Simulation summary

## the reaction CH3N(CH)CH2* → CH3N(CH)CH* + H* on Al/Ir-terminated IrAl(110)
r2SCAN+rVV10//rev-vdW-DF2 results
remark: not checked against measurements
reaction energy E_rxn, non-interacting separate adsorbates: -0.33 eV

## polar orthorhombic Hf0.5Zr0.5O2 with Ge substituting for 6.25% of the cations, clamped to the polar phase's (001) plane at 0% biaxial strain, in its own lowest orientation, one quasi-random Hf15Zr15Ge2O64 cell
HSE06 on r2SCAN+rVV10 geometries results
remark: not checked against measurements
energy relative to the polar o-phase (Pca2_1) film: 0.0 meV per formula unit

## amorphous indium-zinc oxide (1:5 In:Zn), In atom (bonded to 5 O; to 6 O without the defect; 3.34 Å from the defect) at interstitial H (charge -1; as a hydroxyl; nearest metals Zn at 2.4 Å, Zn at 2.5 Å, Zn at 2.5 Å, Zn at 2.5 Å and Zn at 2.6 Å)
HSE06 on r2SCAN geometries results
remark: such values missed their lab check, which had only other elements; a learned potential made the glass; it may ionize in a larger cell; metals trap two of the electrons, and in HSE06 such forms are almost never as stable as charge +1
QCC C_Q for In-115: 126 MHz

## amorphous SiO2 with 4.1 OH/nm², tetrakis(dimethylamido)hafnium adsorbed on a full inhibitor layer of HCOOH (bound by HCOOH + OH* → CHO2* + H2O; 4.1 per nm²), 1.45 nm² cell
HSE06-D3(BJ)//r2SCAN+rVV10 results
remark: not checked against measurements; one patch of a glass that a learned potential made; the slab has a lower form
E_ads of the molecule (negative = bound): -0.82 eV

## zinc-blende GaP in F-43m, Ta on Ga's site, neutral, 2 unpaired electrons
HSE06 results
remark: from a small supercell, whose images affect the defect strongly
Ta self-force constant (same in all directions): 17.5 eV/Å²

## aqueous conversion of [In(C6H6O7)(H2O)4]⁺ (pentagonal bipyramidal, singlet, ligand bound by 1 alcohol OH and 2 carboxyl O, protonated at carboxyl O and coordinated alcohol O) to [In(C6H6O7)(H2O)3]⁺ (octahedral, singlet, ligand bound by 1 alcohol OH and 2 carboxyl O, protonated at carboxyl O and coordinated alcohol O), balanced by liquid water; ligand, in any protonation state: citrate
PBE0-D3(BJ)/SMD//B3LYP-D4 with no outer waters results
remark: not checked against measurements
ΔG⦵ at 25 °C: -15.3 kJ/mol

## charge-compensated Al/Ce co-doped polar orthorhombic Hf0.5Zr0.5O2 (Pca2_1) with Al on 6.25% and Ce on 3.12% of cation sites and vacancies on 1.56% of O sites, stress-free, one quasi-random Zr15Hf14Al2CeO63 cell, single domain, axis 1 the long one and 3 along the polarization as counted from fluorite
r2SCAN+rVV10 results
e33^clamped-ion: 0.59 C m⁻²
e33 (internal-strain contribution): -2.33 C m⁻²
clamped-ion elastic constant C33: 431 GPa

## amorphous In-Ga-Zn oxide (In:Ga:Zn = 3:1:2), In atom (bonded to 5 O; 2.54 Å from the defect) at an O vacancy (charge 0; the missing O was bonded to 3 In and 1 Zn; nearest metals Zn at 1.6 Å, In at 1.9 Å, In at 2.5 Å, In at 2.9 Å and In at 3.1 Å)
r2SCAN results
remark: such values missed their lab check, which had only other elements; a learned potential made the glass; it may ionize in a larger cell
QCC C_Q for In-115: 213 MHz
asymmetry parameter η of the electric field gradient tensor: 0.46

## amorphous indium gallium zinc oxide with an atomic ratio of In:Ga:Zn = 1:2:1, 20 O atoms (those within 4 Å of the defect) at an O vacancy holding one H (charge -1; as H on metal; the missing O was bonded to 3 Ga; nearest metals Ga at 1.4 Å, Zn at 2.0 Å, Ga at 2.3 Å, Zn at 3.0 Å and Ga at 3.2 Å)
r2SCAN results
remark: not checked against measurements; a learned potential made the glass; metals trap two of the electrons, and in HSE06 such forms are almost never as stable as charge +1; without the cell's charged background, about 0.2 eV higher per unit of positive charge
mean O 1s binding energy shift in the initial-state approximation, relative to the same atoms without the defect: 0.02 eV

## Hf1 O2 in P21/c, baddeleyite structure, axes a < b < c, β = 100°, in compression along [010], other stresses relaxed
r2SCAN results
elastic strain energy per atom under a compressive strain of 0.8%: 0.6 meV atom⁻¹
elastic strain energy per atom under a compressive strain of 2%: 3.7 meV atom⁻¹
elastic strain energy per atom under a compressive strain of 4%: 14.6 meV atom⁻¹
elastic strain energy per atom under a compressive strain of 6%: 33.7 meV atom⁻¹
elastic strain energy per atom under a compressive strain of 8%: 62.3 meV atom⁻¹
elastic strain energy per atom under a compressive strain of 9%: 80.2 meV atom⁻¹

## amorphous In-Ga-Zn oxide (In:Ga:Zn = 2:2:1), In atom (bonded to 5 O at 2.05 to 2.57 Å), defect-free, quenched sample 2
r2SCAN with semicore states results
remark: such values missed their lab check, which had only other elements; a learned potential made the glass
QCC C_Q for In-115: 265 MHz

## amorphous indium gallium zinc oxide with an atomic ratio of In:Ga:Zn = 4:2:3, O atom (of a hydroxyl; neighbours Zn at 2.09 Å (which has 5 O), In at 2.18 Å (6 O), In at 2.34 Å (6 O); H at 0.994 Å; 0.99 Å from the defect) at interstitial H (charge +1; as a hydroxyl; nearest metals Zn at 2.3 Å, In at 2.6 Å, In at 2.6 Å, Zn at 2.6 Å and In at 3.0 Å)
r2SCAN with half a core hole results
remark: such values missed their lab check; a learned potential made the glass; the structure isn't a minimum in HSE06; includes a lasting rearrangement of the glass
O K-edge onset energy relative to that of the same atom in the defect-free cell: 1.69 eV
O K-edge XAS spectral centroid relative to that of the same atom in the absence of the defect: 1.38 eV

## amorphous indium gallium zinc oxide with an atomic ratio of In:Ga:Zn = 3:2:1, O vacancy (charge +1; the missing O was bonded to 2 In and 1 Ga; nearest metals In at 1.8 Å, In at 2.1 Å, Ga at 2.3 Å, In at 3.0 Å and Ga at 3.4 Å)
HSE06 results
remark: not checked against measurements; a learned potential made the glass; it may ionize in a larger cell
E_q − ½(E_(q−1) + E_(q+1)) (> 0: charge state q never stable): 0.26 eV

## Al1 N1, H in an interstitial position, in its lowest form at each charge
HSE06 results
remark: not checked against measurements
E(1+/1−) - E_VBM: 3.23 eV
pressure coefficient of the (+1/-1) transition level relative to the valence band maximum: -4 meV/GPa
d[E_C − ε(+1/-1)]/dP: 48 meV/GPa

## platinum substituting for molybdenum next to one hydrogen adatom in free-standing monolayer 2H-MoS2
HSE06 results
remark: such values missed their lab check
E(0/1−) - E_VBM: 1.59 eV
E_CBM - E(0/1−): 0.64 eV
position of the 0/-1 defect transition level relative to E_vac: -4.79 eV

## amorphous indium gallium zinc oxide with an atomic ratio of In:Ga:Zn = 1:3:6, O vacancy (charge +1; the missing O was bonded to 1 In, 1 Ga and 2 Zn; nearest metals Ga at 1.8 Å, In at 2.0 Å, Zn at 2.1 Å, Zn at 2.1 Å and Zn at 3.5 Å)
HSE06 results
remark: not checked against measurements; a learned potential made the glass
E_q − ½(E_(q−1) + E_(q+1)) (> 0: charge state q never stable): 0.75 eV

## Ga1 In1 O4 Zn1 in P2/m, Ge hopping between interstitial positions, with its cations ordered, path: the lowest for long-range travel along one line, charge +2
HSE06 results
remark: a rival form or path lies close; not checked against measurements
lowest principal value of the elastic dipole difference, saddle point minus orientation-averaged ground state (positive = expansive): -0.1 eV
intermediate principal value of the saddle-point elastic dipole tensor relative to the orientation-averaged ground state (positive = expansive): 2.9 eV
ΔP_max, largest principal elastic dipole of the transition state after subtracting the orientation-averaged ground-state dipole (positive for dilatation of the crystal): 9.0 eV

## perovskite SrTiO3 with 1 La and 1 Li both substituting for Sr per 8 formula units, lowest arrangement found, stress-free, space group Amm2, pseudocubic axes a ≤ b ≤ c
PBEsol results
remark: the same calculation in r2SCAN+rVV10 missed its lab check; the cell is polar, so this may be a frozen ferroelectric's response; omits the quantum motion that keeps real SrTiO3 non-polar
soft-mode wavenumber along a: 83 cm^-1
frequency of the soft mode polarized along b: 139 cm^-1
wavenumber of the soft transverse optical phonon polarised along c: 139 cm^-1
soft-mode share of the a-axis lattice permittivity: 0.18
relative weight of the soft mode in the phonon part of the permittivity (E ∥ b): 0.17
soft-mode fraction of the ionic dielectric tensor component ε_ion,cc: 0.17

## pair of neutral Ga and Ru atoms in vacuum, lowest electronic state found, relative to the separate atoms
scalar-relativistic r2SCAN results
remark: not checked against measurements
pair interaction energy at an interatomic distance of 0.7 Å: 611.4 eV
pair interaction energy at an interatomic distance of 0.8 Å: 364.7 eV
pair interaction energy at an interatomic distance of 0.9 Å: 226.4 eV
pair interaction energy at an interatomic distance of 1 Å: 142.6 eV
pair interaction energy at an interatomic distance of 1.1 Å: 90.13 eV
pair interaction energy at an interatomic distance of 1.2 Å: 57.00 eV

## scission by HF(aq) with CH3COOH(aq) of the Si–N bond in the Si(NHSiH3)2F-NHSiH3 cluster model of SiN_x, 3 further explicit waters, etchant at 1 mol/L, its parts already together, associative path
ωB97M-V/SMD//B3LYP-D4 results
remark: this method missed its lab check; ωB97M-V's Si-N barriers are far below those from measured etch rates
gas-phase electronic component of the free-energy barrier at 25 °C: -26.1 kJ/mol
continuum solvation component of the Gibbs free energy barrier at 25 °C: 3.8 kJ/mol
ΔZPE‡ at 25 °C: 8.6 kJ/mol
thermal enthalpy contribution to the Gibbs free energy of activation at 25 °C: -1.1 kJ/mol
entropic contribution (−TΔS‡) to the Gibbs free energy of activation at 25 °C: 60.6 kJ/mol

## Si–Si bond oxidation by H2O2 in water at a Si(OH)F-Si edge site of the H-capped Si10 cage cluster modeling Si(100), 3 further explicit waters, etchant at 1 mol/L, multistep oxidation
ωB97M-V/C-PCM//B3LYP-D4 results
remark: this method missed its lab check
largest free energy barrier at 25 °C measured from the reactants or any preceding minimum: 76.9 kJ/mol
log10 of the reaction rate per bond in 1/s from the Eyring equation at 25 °C with 1 M etchant: -0.7

## pair of neutral Cr and Hg atoms in vacuum, lowest electronic state found, head-on collision, by centre-of-mass energy
scalar-relativistic ωB97M-V results
remark: not checked against measurements
minimum interatomic separation R_min in a collision at 1000 eV: 0.651 Å
minimum interatomic separation R_min in a collision at 3000 eV: 0.4682 Å

## Ru(cyclo[CCHCHCHCH])(C2H5)(CO)2 on Ru(10-15)
RPBE//rev-vdW-DF2 results
remark: the same calculation in rev-vdW-DF2 missed its lab check
reaction energy to form it from solid ruthenium and gaseous CH4, H2O and H2: 10.91 eV

## pristine rhodium (111) substrate, C atom (bonded to 3 H and N; one of 2 alike) of intact adsorbed HNMe2, coverage 1.01 per nm²
PBEsol ΔSCF on r2SCAN+rVV10 geometries results
remark: its lab check passed, but had no case like this
Fermi-referenced C 1s XPS binding energy calibrated to a single measured peak: 285.40 eV

## Rh2Si in Pnma, Si vacancy
RPBE + transition-state theory with r2SCAN vibrations results
remark: the same calculation in r2SCAN missed its lab check on diffusion in compounds; a lower path may exist
log10 of the defect diffusion coefficient along the b axis in cm²/s at 300 °C: -24.5

## amorphous indium gallium zinc oxide with an atomic ratio of In:Ga:Zn = 5:1:6, In atom (neighbours O at 2.08, 2.11, 2.12, 2.23 and 2.23 Å; nearest metal Zn at 2.92 Å; 4.81 Å from the defect) at an O vacancy (charge +1; the missing O was bonded to 2 In, 1 Ga and 1 Zn; nearest metals Ga at 1.8 Å, In at 2.0 Å, Zn at 2.4 Å, In at 2.7 Å and In at 3.6 Å)
HSE06 on r2SCAN geometries results
remark: not checked against measurements; a learned potential made the glass; this method's Ga and In couplings were 30 to 70% too small in two measured radicals; the isotropic part lacks core polarization; this form is never the stable one in HSE06
isotropic hyperfine constant A_iso of ¹¹⁵In: 62.6 MHz
principal ¹¹⁵In hyperfine coupling constant of least magnitude: 59.2 MHz
¹¹⁵In A-tensor principal value (middle by absolute value): 59.5 MHz
principal value of A(¹¹⁵In) with the largest magnitude: 69.0 MHz

## amorphous Si3N4 slab terminated by NH2 (4.3 nm⁻²) and NH (4.3 nm⁻²), surface Si atom (bonded to 4 N, and to O of the adsorbate; 1.7 Å below the adsorbate-free surface's top heavy atom) beside intact adsorbed butanal, coverage 0.86 per nm²
HSE06 ΔSCF on r2SCAN+rVV10 geometries results
remark: its lab check passed, but had no case like this; one small patch, and a learned potential made the glass; the surface is metastable, as it has a lower form; at best metastable, as a reacted form is lower
E_B(Si 2p3/2) (adsorbate-free surface E_vac = 0, calibrated to one experimental line): 105.50 eV
Si 2p3/2 chemical shift referenced to the substrate's own Si 2p3/2 line: 0.23 eV

## (110) silicon with a SiO2 overlayer, Si dangling bond (backed by three Si, a centre of the Pb family) near the interface, 0.9 Å into the Si from interface 1, total charge 0, reaction: Si• + NH3 → Si-NH2 + H
RPBE results
remark: one path at one site in one model; the released atom ends up bonded, not free; an end point may not be fully relaxed; not checked against measurements
E_FS − E(DB⁰) − E(NH3, gas): 1.15 eV

## (110) surface of molybdenum with a 2×1 superstructure of oxygen in threefold hollows at half-monolayer coverage, C atom (in C3H7Cl2Si; bonded to 3 H and C) of reacted Si(nPr)Cl3 (split into C3H7Cl2Si (on O) and Cl (on Mo)), coverage 0.89 per nm²
RPBE ΔSCF on r2SCAN+rVV10 geometries results
remark: its lab check passed, but had no case like this; other products may be lower
Fermi-referenced C 1s XPS binding energy calibrated to a single measured peak: 284.61 eV

## clean (110) surface of tungsten, full inhibitor layer of acetic acid (bound by AcOH → C2H3O2* + ½ H2), 1.48 nm² cell, 7.4 molecules per nm²
r2SCAN+rVV10 results
remark: this method missed its lab check on layers' densities and losses
mean ΔE_rxn per molecule: -2.25 eV
ΔE_rxn for re-adsorbing the most weakly bound molecule: -0.77 eV

## Y/Nb co-substituted Pca2₁ HfO2 (Y on 3.12% of cation sites, Nb on 3.12% of cation sites), stress-free, one quasi-random Hf30YNbO64 cell, uniform polarization reversal through the tetragonal structure
r2SCAN+rVV10 results
mean anion displacement relative to the cations: 0.572 Å
effective anion charge averaged over the switching path: -1.95 e

## Si(001)-(2×1):Cl surface, apart from the reacting sites, reaction Si2H6(g) → SiH3* + SiH3* (dissociative adsorption) at the two atoms of one dimer (bare Si and bare Si), 2.36 nm² cell
transition-state theory on rev-vdW-DF2//r2SCAN+rVV10 results
remark: r2SCAN+rVV10 missed its lab check on barriers
base-10 logarithm of the per-site rate (s⁻¹, per free site) of barrier crossing from the gas at 1 Torr and 400 °C: 2.4
base-10 logarithm of the per-site rate (s⁻¹, per free site) of barrier crossing from the gas at 1 Torr and 600 °C: 2.2
base-10 logarithm of the per-site rate (s⁻¹, per free site) of barrier crossing from the gas at 1 Torr and 800 °C: 2.2
base-10 logarithm of the per-site rate (s⁻¹, per free site) of barrier crossing from the gas at 1 Torr and 1000 °C: 2.2
base-10 logarithm of the rate constant (s⁻¹) at 400 °C, with the adsorbed state as the initial state: 8.5
base-10 logarithm of the rate constant (s⁻¹) at 600 °C, with the adsorbed state as the initial state: 9.3